gas-phase reaction Ru(dmbd)(CO)2 + Si(CH3)(OSiH3)3 → Ru(Si(OSiH3)3)(dmbd)(CH3)(CO)2, second reactant: a molecular model of a methyl; surface modeled: a low-k organosilicate; dmbd: 2,3-dimethylbutadiene
functional: ωB97X-D3(BJ)
remark: the pair has a much lower bound form, so the molecule may stay on the site instead
reaction entropy at 298 K and 1 bar: -219.6 J/(mol K)
zero-point contribution to the reaction enthalpy: 8.2 kJ/mol

gas-phase reaction WOF4 + (CH3)2NNH2 → WO(CH3N(CH3)NH)F3 + HF
functional: ωB97X-D3(BJ)
reaction entropy at 298 K and 1 bar: -34.4 J/(mol K)
zero-point contribution to the reaction enthalpy: -5.8 kJ/mol

metathesis reaction In(C$_{2}$H$_{5}$)F$_{2}$ + Zn(C$_{2}$H$_{5}$)$_{2}$ → In(C$_{2}$H$_{5}$)$_{2}$F + Zn(C$_{2}$H$_{5}$)F in the gas phase
functional: ωB97X-D3(BJ)
reaction entropy at 298 K and 1 bar: -5.3 J/(mol K)
zero-point contribution to the reaction enthalpy: 1.5 kJ/mol

protonolysis reaction MoI$_{4}$(g) + HCl(g) → MoClI$_{3}$(g) + HI(g)
functional: ωB97X-D3(BJ)
reaction entropy at 298 K and 1 bar: 18.3 J/(mol K)
zero-point contribution to the reaction enthalpy: -2.1 kJ/mol

Cu(iPr-amd)(g) + TiCl$_{4}$(g) → CuCl(g) + Ti(iPr-amd)Cl$_{3}$(g), iPr-amd: N,N'-diisopropylacetamidinate
functional: ωB97X-D3(BJ)
reaction entropy at 298 K and 1 bar: -11.7 J/(mol K)
zero-point contribution to the reaction enthalpy: 3.0 kJ/mol

the gas-phase protolysis RuOF4 + HN(CH3)2 → RuO(N(CH3)2)F3 + HF
functional: ωB97X-D3(BJ)
reaction entropy at 298 K and 1 bar: -16.1 J/(mol K)
zero-point contribution to the reaction enthalpy: -7.7 kJ/mol

gas-phase silylation reaction SiH$_{2}$I$_{2}$ + Si$_{2}$Cl$_{6}$ → SiHI$_{2}$SiCl$_{3}$ + SiHCl$_{3}$
functional: ωB97X-D3(BJ)
reaction entropy at 298 K and 1 bar: 6.9 J/(mol K)
zero-point contribution to the reaction enthalpy: 1.1 kJ/mol

gas-phase reaction CuI + (CH3)2NNH2 → Cu(CH3N(CH3)NH) + HI
functional: ωB97X-D3(BJ)
reaction entropy at 298 K and 1 bar: -9.4 J/(mol K)
zero-point contribution to the reaction enthalpy: -17.4 kJ/mol

bimolecular oxidative-addition reaction between Mo(CH$_{2}$CHCHCH$_{2}$)$_{2}$(g) and CH$_{4}$(g) producing MoH(CH$_{2}$CHCHCH$_{2}$)$_{2}$(CH$_{3}$)(g)
functional: ωB97X-D3(BJ)
reaction entropy at 298 K and 1 bar: -170.0 J/(mol K)
zero-point contribution to the reaction enthalpy: 9.2 kJ/mol

gas-phase silylation reaction ReCl$_{5}$ + SiH$_{4}$ → Re(SiH$_{3}$)Cl$_{4}$ + HCl
functional: ωB97X-D3(BJ)
reaction entropy at 298 K and 1 bar: 24.5 J/(mol K)
zero-point contribution to the reaction enthalpy: -2.7 kJ/mol

gas-phase ligand-exchange reaction ReF6 + AlCl3 → ReClF5 + AlCl2F
functional: ωB97X-D3(BJ)
reaction entropy at 298 K and 1 bar: 17.5 J/(mol K)
zero-point contribution to the reaction enthalpy: 1.5 kJ/mol

protonolysis reaction VCl$_{4}$(g) + HCOOH(g) → V(HCOO)Cl$_{3}$(g) + HCl(g)
functional: ωB97X-D3(BJ)
reaction entropy at 298 K and 1 bar: -13.6 J/(mol K)
zero-point contribution to the reaction enthalpy: -11.0 kJ/mol

protonolysis reaction HfCl$_{3}$F(g) + HCl(g) → HfCl$_{4}$(g) + HF(g)
functional: ωB97X-D3(BJ)
reaction entropy at 298 K and 1 bar: -15.2 J/(mol K)
zero-point contribution to the reaction enthalpy: 4.5 kJ/mol

protonolysis reaction Al(CH$_{3}$)(NH$_{2}$)$_{2}$(g) + NH$_{3}$(g) → Al(NH$_{2}$)$_{3}$(g) + CH$_{4}$(g)
functional: ωB97X-D3(BJ)
reaction entropy at 298 K and 1 bar: -21.5 J/(mol K)
zero-point contribution to the reaction enthalpy: -0.6 kJ/mol

protolysis of CpIn by N$_{2}$H$_{4}$ in the gas phase, giving In(NH$_{2}$NH) and cyclopentadiene
functional: ωB97X-D3(BJ)
reaction entropy at 298 K and 1 bar: 24.1 J/(mol K)
zero-point contribution to the reaction enthalpy: -5.4 kJ/mol

protonolysis reaction IrCl3 + HN(CH3)2 → Ir(N(CH3)2)Cl2 + HCl in the gas phase
functional: ωB97X-D3(BJ)
reaction entropy at 298 K and 1 bar: -38.0 J/(mol K)
zero-point contribution to the reaction enthalpy: -11.4 kJ/mol

metathesis reaction HfHI$_{3}$ + BH$_{3}$ → HfH$_{2}$I$_{2}$ + BH$_{2}$I in the gas phase
functional: ωB97X-D3(BJ)
reaction entropy at 298 K and 1 bar: 27.1 J/(mol K)
zero-point contribution to the reaction enthalpy: -2.1 kJ/mol

gas-phase oxidative addition of H2S to Mo(CO)5 to form MoH(SH)(CO)5
functional: ωB97X-D3(BJ)
remark: the path may end in a higher isomer of the product
reaction entropy at 298 K and 1 bar: -136.6 J/(mol K)
zero-point contribution to the reaction enthalpy: 4.4 kJ/mol

metathesis reaction YCl$_{3}$ + Al(C$_{2}$H$_{5}$)$_{3}$ → Y(C$_{2}$H$_{5}$)Cl$_{2}$ + Al(C$_{2}$H$_{5}$)$_{2}$Cl in the gas phase
functional: ωB97X-D3(BJ)
reaction entropy at 298 K and 1 bar: 14.2 J/(mol K)
zero-point contribution to the reaction enthalpy: -1.9 kJ/mol